## V$_{3}$RbO$_{8}$ (P2$_{1}$/m), (001) slab, Rb-terminated, with 2 O beneath
r²SCAN results
surface energy γ: 0.19 J/m²

## BeCdS$_{2}$ (Pmc2$_{1}$), (010) slab, Cd-terminated, with S beneath
r²SCAN results
surface energy γ: 0.57 J/m²

## L12 Pt$_{3}$V, (100) slab, terminated by half a plane of Pt, with VPt beneath
r²SCAN results
surface energy γ: 2.35 J/m²

## ScCu2Si2 (I4/mmm), (101) surface, ending in half a plane of Sc over Cu
r²SCAN results
surface energy γ: 1.67 J/m²

## Co$_{2}$Y$_{3}$Ge$_{4}$ (C2/m), (100) slab, terminated by half a plane of Y, with Ge beneath
r²SCAN results
surface energy γ: 1.30 J/m²

## Cu$_{2}$Ba$_{3}$As$_{4}$ (C2/m), (001) slab, As-terminated, with Ba beneath
r2SCAN+rVV10 results
surface energy γ: 0.68 J/m²

## CuMg4O5 (I4/mmm), (110) surface, ending in CuMg4O5 over CuMg4O5
r²SCAN results
surface energy γ: 0.94 J/m²

## SnCoY (Pnma), (101) slab, YSn-terminated, with Y, Co and Sn beneath
r²SCAN results
surface energy γ: 1.05 J/m²

## Gd$_{4}$GeO$_{8}$ (Pnma), (100) slab, terminated by 2 O, with Gd and Ge beneath
r²SCAN results
surface energy γ: 0.76 J/m²

## Bi$_{2}$S$_{3}$ (C2/m), (20$\bar{1}$) slab, S-terminated, with S and 2 Bi beneath
r2SCAN+rVV10 results
surface energy γ: 0.31 J/m²

## NiSc$_{3}$Si$_{3}$ (C2/m), (001) slab, ScSi-terminated, with Sc beneath
r²SCAN results
surface energy γ: 1.54 J/m²

## rock-salt BiY (Fm$\bar{3}$m), (111) slab, terminated by half a plane of Y, with Bi beneath
r2SCAN+rVV10 results
surface energy γ: 1.44 J/m²

## TiMnSb$_{2}$O$_{8}$ (Cmmm), (100) slab, terminated by 2 O, with MnTiSb$_{2}$O$_{4}$ beneath
r2SCAN+U results
surface energy γ: 1.34 J/m²

## L21 InTiCu$_{2}$, (100) slab, terminated by half a plane of Cu, with TiIn beneath
r²SCAN results
surface energy γ: 1.75 J/m²

## TiAgF$_{6}$ (P$\bar{1}$), (01$\bar{1}$) slab, F-terminated, with 2 F beneath
r²SCAN results
surface energy γ: 0.17 J/m²

## Ru$_{3}$Mo (P6$_{3}$/mmc), (0001) slab, Ru3Mo-terminated, with Ru3Mo beneath
r²SCAN results
surface energy γ: 2.54 J/m²

## La$_{2}$N$_{2}$Se (C2/c), (001) slab, N-terminated, with La beneath
r²SCAN results
surface energy γ: 0.95 J/m²

## TiErSi (P4/nmm), (101) slab, terminated by half a plane of Si, with Ti beneath
r²SCAN results
surface energy γ: 1.83 J/m²

## anti-K2NiF4-type Ca$_{4}$As$_{2}$O, (101) slab, terminated by half a plane of CaO, with Ca beneath
r²SCAN results
surface energy γ: 0.82 J/m²

## LaSbTe (P4/nmm), (101) slab, Te-terminated, with Sb beneath
r2SCAN+rVV10 results
surface energy γ: 0.77 J/m²

## Ba3NiNb2O9 (P-3m1), (0001) surface, ending in half a plane of Ni over BaO3
r2SCAN+U results
surface energy γ: 1.08 J/m²

## inverse spinel Al$_{2}$NiO$_{4}$ (P4$_{1}$22), (001) slab, terminated by half a plane of Al, with NiAlO$_{4}$ beneath
r2SCAN+U results
surface energy γ: 1.92 J/m²

## Ta$_{2}$Si (Pnma), (001) slab, Ta-terminated, with Si beneath
r²SCAN results
surface energy γ: 2.64 J/m²

## alpha-MoB$_{2}$, (10$\bar{1}$0) slab, terminated by half a plane of Mo, with B beneath
r²SCAN results
surface energy γ: 1.89 J/m²

## Sb$_{2}$Se$_{3}$ (R$\bar{3}$c), (01$\bar{1}$2) slab, Se-terminated, with Sb beneath
r2SCAN+rVV10 results
surface energy γ: 0.18 J/m²

## LaSO$_{4}$Cl (P2$_{1}$/c), (100) slab, O-terminated, with SO beneath
r²SCAN results
surface energy γ: 0.41 J/m²

## InAgSbS$_{4}$ (Imma), (011) slab, terminated by half a plane of In, with Ag beneath
r²SCAN results
surface energy γ: 0.38 J/m²

## Hf$_{3}$N$_{4}$ (C2/m), (001) slab, N-terminated, with Hf beneath
r²SCAN results
surface energy γ: 1.47 J/m²

## B1 BaO, (210) slab, terminated by half a plane of BaO, with BaO beneath
r²SCAN results
surface energy γ: 0.64 J/m²

## FeB-type TiSi, (100) slab, Ti-terminated, with Si beneath
r²SCAN results
surface energy γ: 2.48 J/m²

## RhMg$_{5}$ (C2/m), (001) slab, terminated by half a plane of Mg, with Mg and Mg beneath
r²SCAN results
surface energy γ: 0.75 J/m²

## Ag$_{2}$SrS$_{2}$ (P$\bar{3}$m1), (0001) slab, Ag-terminated, with S beneath
r²SCAN results
surface energy γ: 0.42 J/m²